With PBEsol, we obtain for silver magnesium gallium sulfide (AgMg₂GaS₄) (space group No. 121) a computed VBM–CBM gap of 2.06 eV.